Simulation summary

Al(C2H5)3I_ad → Al(C2H5)3_ad + I_ad on Al-terminated γ-TiAl (110) was studied in RPBE//rev-vdW-DF2 (remark: this method puts whole depositions too far uphill), where its surface reaction energy ΔE, each adsorbate in its own cell equals 0.13 eV.
the reaction Co(tmeda)* → Co* + tmeda* on Co/Si-terminated CoSi(100) (tmeda: tetramethylethylenediamine) was studied in r2SCAN+rVV10//rev-vdW-DF2 (remark: this method puts whole depositions too far uphill; the energy of spin polarization is rev-vdW-DF2's; the slab's lower magnetic state isn't used), where its surface reaction energy ΔE, each adsorbate in its own cell equals 0.51 eV.
Within optB88-vdW//rev-vdW-DF2, the reaction Mo(CH2CHCH2)Cp(CO)* → MoCp(CO)* + CH2CHCH2* on Mo(110) (remark: this method puts whole depositions too far uphill; close to its periodic image, so may depend on the cell's size) is found to have a surface reaction energy ΔE, each adsorbate in its own cell of -0.35 eV.
The reaction Si-O + HBr → Si-Br + H-O of one molecule with one Si-O bond in amorphous Si2N2O (lowest found in a search over such bonds) was studied in PBE0-D3(BJ) on r2SCAN+rVV10 geometries (remark: the same calculation in r2SCAN+rVV10 missed its lab check on reaction energies; a learned potential made the glass; the attacked bond doesn't fully break), where its energy of the product minus that of the free molecule plus the empty glass equals -0.35 eV.
Within optB88-vdW//rev-vdW-DF2, AlH(CH3)2* → Al(CH3)2* + H* on Al-terminated θ-CuAl2(001) with 21.9 Cu/nm² preadsorbed (in-plane cell area 1.46 nm²) (remark: this method puts whole depositions too far uphill; the surface itself rearranges; the layer rearranges into a lower form than its reference; it may split as it lands; an adsorbed state may be short-lived; the layer has a lower arrangement that the search missed; the layer is metastable; the products may have a lower form, or attract) is found to have a surface reaction energy ΔE, each adsorbate in its own cell of 1.19 eV.
Within rev-vdW-DF2//r2SCAN+rVV10, the reaction [C5H4N]* + HfCp2Me2 → Me* + [C5H4N]Hf(C5H5)2Me* (HfCp2Me2 = bis(cyclopentadienyl)dimethylhafnium) at a full inhibitor layer of pyridine (bound by pyridine → C5H4N* + ½ H2; 4.7 per nm²), less one molecule per cell, on clean W(110) (A = 1.48 nm² per cell) (remark: not checked against measurements) is found to have an E(adsorbed products) − E(separated reactants) of -0.04 eV.
The reaction Hf-O + HF → Hf-F + H-O of one molecule with one Hf-O bond in non-crystalline HfO2 (one bond chosen as representative, 2.01 Å long, coordination 5 O at the attacked Hf and 3 Hf at the leaving O, angles to the bond at that O 104° and 137°) was studied in r2SCAN on r2SCAN+rVV10 geometries (remark: the same calculation in r2SCAN+rVV10 missed its lab check on reaction energies; a learned potential made the glass; other bonds change too; the search is unsure in glasses with a metal; the molecule splits at another bond first; the attacked bond doesn't fully break), where its energy of the product minus that of the free molecule plus the empty glass equals -0.03 eV.
Within HSE06-D3(BJ)//r2SCAN+rVV10, the reaction GeCl2(g) → GeCl2* (addition to dangling bonds; the Ge atom bridges the two sites) at two neighbouring atoms of a step's edge (bare Si and bare Si) on otherwise H-covered Si(001)-2×1 with unrebonded SB steps (4.73 nm² cell) (remark: not checked against measurements) is found to have a reaction energy relative to the separated reactants of -1.95 eV.
the reaction Ni(tmeda)Cl2* + SiCl3* → Ni(tmeda)Cl* + SiCl4* on Ni-terminated δ-Ni2Si(100) (axes b < a < c) (tmeda: tetramethylethylenediamine) was studied in optB88-vdW//rev-vdW-DF2 (remark: this method puts whole depositions too far uphill), where its surface reaction energy ΔE, each adsorbate in its own cell equals -0.08 eV.
the HCl* + O* → OH* + Cl* step on the Al-terminated (100) facet of RuAl was studied in optB88-vdW//rev-vdW-DF2 (remark: not checked against measurements), where its surface reaction energy ΔE, each adsorbate in its own cell equals -1.90 eV.
the surface reaction CH2CN_ads → CH2_ads + CN_ads on TaSi2(10-12), Si termination was studied in r2SCAN+rVV10//rev-vdW-DF2 (remark: not checked against measurements; the surface itself rearranges), where its surface reaction energy ΔE, each adsorbate in its own cell equals -0.07 eV.
Within optB88-vdW//r2SCAN+rVV10, the reaction [C4H9S]* + Ru(tmm)(CO)3 → [C4H9S]Ru(tmm)(CO)2* + CO (Ru(tmm)(CO)3 = tricarbonyl(trimethylenemethane)ruthenium) at a full inhibitor layer of butanethiol (bound by BuSH + OH* → C4H9S* + H2O; 3.0 per nm²) on hydroxylated ZrO2(-111) in the monoclinic phase, with 4.5 bridging OH/nm² (A = 1.33 nm² per cell) (remark: not checked against measurements) is found to have an E(adsorbed products) − E(separated reactants) of 0.05 eV and an energy of the separated products relative to the separated reactants of 0.22 eV.
the elementary step cyclo[C(CH2CH3)(O)CHCHCHCH]* → cyclo[C(CH2CH3)(O)CHCCHCH]* + H* on the Rh(211) surface was studied in rev-vdW-DF2 (remark: not checked against measurements), where its surface reaction energy ΔE, each adsorbate in its own cell equals 0.21 eV.
the reaction SiH3CH3* → CH3* + SiH3* on Cu(111) was studied in RPBE//rev-vdW-DF2 (remark: not checked against measurements), where its surface reaction energy ΔE, each adsorbate in its own cell equals 0.59 eV.
breakdown of CH3C(O)NC already adsorbed on cobalt (0001) into CH3* and CNCO* was studied in r2SCAN+rVV10//rev-vdW-DF2 (remark: not checked against measurements), where its surface reaction energy ΔE, each adsorbate in its own cell equals 0.72 eV.
Within RPBE//rev-vdW-DF2, the reaction IrCl(CO)3* + Si* → Ir(CO)3* + SiCl* on Si-terminated IrSi(011) (axes b < a < c) (remark: this method puts whole depositions too far uphill) is found to have a surface reaction energy ΔE, each adsorbate in its own cell of -0.63 eV.
Within rev-vdW-DF2//r2SCAN+rVV10, the reaction O-H* + MoOCl4 → O-MoCl4(OH)* on a-MoO3 with 4.1 OH/nm² (Mo native oxide model) (A = 1.46 nm² per cell) (remark: not checked against measurements; one patch of a glass that a learned potential made) is found to have an E(adsorbed products) − E(separated reactants) of 0.03 eV.
the reaction cyclo[CH(Si)CHCHCHCH]* → (Cp)* + Si* on Si/Ti-terminated C54-TiSi2(131) (axes a < b < c) was studied in rev-vdW-DF2 (remark: not checked against measurements), where its surface reaction energy ΔE, each adsorbate in its own cell equals -1.10 eV.
Within optB88-vdW//rev-vdW-DF2, the reaction CH3N* → CH3* + N* on Si-terminated ZrSi2(021) (axes c < a < b) (remark: not checked against measurements) is found to have a surface reaction energy ΔE, each adsorbate in its own cell of -0.60 eV.
Within r2SCAN+rVV10//rev-vdW-DF2, the surface reaction NH3* + O* ⟶ NH2* + OH* on the Co/Si-terminated CoSi2(110) slab (remark: not checked against measurements) is found to have a surface reaction energy ΔE, each adsorbate in its own cell of 0.21 eV.
The reaction SiH4(g) + Cl* → SiH3* + HCl(g) (exchange with a surface group; the two bonds swap partners) at a surface Ge atom next to Si on Cl-covered Si(001)-2×1 (2.36 nm² cell) was studied in ωB97M-V//r2SCAN+rVV10 (remark: not checked against measurements; other bonds change too), where its overall reaction energy, from separated reactants to separated products equals 0.18 eV and its pre-desorption reaction energy, from separated reactants to adsorbed products equals 0.25 eV.
the reaction W((CH3)3CN)* → W(CH3C(CH2)(CH3)N)* + H* on Si-terminated tetragonal WSi2(112) was studied in rev-vdW-DF2 (remark: this method puts whole depositions too far uphill), where its surface reaction energy ΔE, each adsorbate in its own cell equals -0.15 eV.
Within RPBE//r2SCAN+rVV10, the etch step *ReCl3 + *Cl → ReCl4(g) (the Re is an adatom, and takes Cl from the terrace) on Re(0001) with 5.7 Cl per nm² on its terrace (1.05 nm² cell) (remark: not checked against measurements; the open-shell product is less sure) is found to have an energy change of reaction through to fully separated products of 2.06 eV, an energy change on desorption of the gaseous product of 2.04 eV and a product desorption energy from the most stable adsorption geometry found of 2.28 eV.
Rh(CH3CH(CH2)CH3)(CO)2* + H* → Rh(CO)2* + CH3CH(CH3)CH3* on the Al/Rh-terminated RhAl(110) surface was studied in r2SCAN+rVV10//rev-vdW-DF2 (remark: this method puts whole depositions too far uphill), where its surface reaction energy ΔE, each adsorbate in its own cell equals -0.61 eV.